DFT results

Formula	Space group	Case	Functional	Result
monoclinic Cu$_{2}$SiSe$_{3}$	P2$_{1}$/c	-	PBEsol	m$_{h}$* (harmonic average over directions) 1.041 mₑ
Ni6CuAgGa4	I4/mmm	+2% biaxial strain in the (100) plane	PBEsol	average DOS within approximately ±0.4 eV of the Fermi level 0.514 states/eV per atom; energy relative to the unstrained structure 8.012 meV atom⁻¹; mean in-plane stress σ$_{∥}$ (positive = tensile) 5.049 GPa